1. TaW4 (P-1): PET-OMAD-S (machine-learned potential) volume per atom 16.0 Å^3/atom
2. TaLu2YO7 (#63): r2SCAN (remark: doubtful) average electron effective mass 1.19 m_e
3. Ga2Al2NAs3 (#25): HSE06 heat of formation -0.42 eV/atom
4. ordered In0.5Al0.5P0.25Sb0.5As0.25 (#5): PBEsol (remark: doubtful) mean electronic dielectric constant ε∞ 12.84, direction-averaged n(0) 3.584
5. CaLi4Sb2 (#166): HSE06 calculated bandgap energy 1.23 eV
6. TiZr2S3Se3 (#146): rVV10 (remark: doubtful: the gap is so narrow that the bands may be inverted) hole effective mass mh* harmonically averaged over directions 0.247 m_e
7. ordered CdSe0.25Te0.75 (#6): PBEsol softest optical mode frequency at q = 0 (negative if unstable) 26.69 1/cm
8. ordered Zr1.5Ti0.5FeAl3 (#160): EAM (force field) (remark: doubtful: it relaxed to a cell whose proportions differ from the given one's by over 8%) vt (polycrystal) 2.951 km/s, Debye temperature (elastic) 385.4 K
9. BaMgAu2Si2 (P-3m1): HSE06 (remark: doubtful: it includes the strain energy of another functional's geometry) heat of formation -0.46 eV/atom
10. ScNa2O6Cl (#148): rVV10 average electron effective mass 1.23 m_e
11. Ga2CuAgO4 (#187), ε_biax = -1.2% in the (0001) plane: PBEsol volume per atom 11.2 Å^3/atom
12. ZrHfN (#31): HSE06 heat of formation -1.31 eV/atom
13. V3NbTa2 (#166): PET-OMAD-S (machine-learned potential) volume per atom 15.4 Å^3/atom
14. ordered CdS0.4Se0.2Te0.4 (#160): r2SCAN (remark: without LO-TO splitting) highest phonon wavenumber at q = 0 (without LO–TO splitting) 284 1/cm
15. hexagonal Al4SiC4, ε_biax = -1.5% in the (0001) plane: r2SCAN softest optical mode frequency at q = 0 (negative if unstable) 84.39 1/cm
16. CuAuSrSi2 (#119), +1.6% axial strain along [001] at fixed cross-section: PBEsol average DOS within approximately ±0.2 eV of the Fermi level 0.312 states/eV per atom, E_strained − E_unstrained 2.485 meV atom⁻¹, uniaxial tensile stress (negative in compression) 2.699 GPa
17. ZnK2RbCsP2 (#160): PET-OMat-S (machine-learned potential) heat of formation -0.39 eV/atom
18. SnCdCu2Se3Te (#8), ε_biax = -0.5% in the (010) plane: BEEF-vdW E_strained − E_unstrained 0.375 meV atom⁻¹, direction-averaged in-plane stress σip (positive for tension) -0.404 GPa
19. ZnRh2Ta (#123): r2SCAN density ρ 12.88 g/cm³, average nearest-neighbor distance 2.649 Å, lattice parameter a 2.970 Å, lattice parameter c 6.605 Å, average distance from the Ta site to its 12 nearest neighbors 2.802 Å
20. Zn3Rh2La (#191): HSE06 (remark: doubtful: it includes the strain energy of another functional's geometry) heat of formation -0.64 eV/atom
21. lithium hafnium chloride (Li2HfCl6) (#148), -1% strain applied along the [11-20] axis: rVV10 E_strained − E_unstrained 0.310 meV atom⁻¹, uniaxial tensile stress (negative in compression) -0.448 GPa
22. InTl3K2Br6 (#5): revTPSS (remark: doubtful: it includes the strain energy of another functional's geometry) formation energy referenced to the Immm phases of KTl2Br3 and KIn2Br3 0.126 meV atom⁻¹
23. Cu3TiS4 (#121): PET-MAD-S 1.6 (machine-learned potential) modulus of rigidity (Hill average) 18.33 GPa, Young's modulus (Voigt–Reuss–Hill average) 51.35 GPa, elastic stiffness coefficient c11 102.6 GPa, elastic stiffness coefficient c12 78.85 GPa, elastic stiffness coefficient c13 77.44 GPa, elastic stiffness coefficient c33 101.7 GPa
24. Sr2GeO4 (P21/m), at 4 GPa: r2SCAN+D3(BJ)-ATM calculated bandgap energy 4.71 eV